DFT results

Formula, Theory, Maximum zone-centre vibrational frequency of the computational cell [cm^-1]
cubic ZnS, DFT (PBEsol), 323.5